With SCAN, we obtain for the (110) surface of WGeSi (space group I4mm) (11.5 Å film) a vacuum work function of 4.38 eV. Calculations on the (001) surface of α-PbF2 (space group Pnma) (11.5 Å film) with r2SCAN meta-GGA yield a calculated min. direct gap of 5.135 eV. In the lab, bulk PbF2 (cubic, Fm-3m) shows a band gap of 5.0 eV.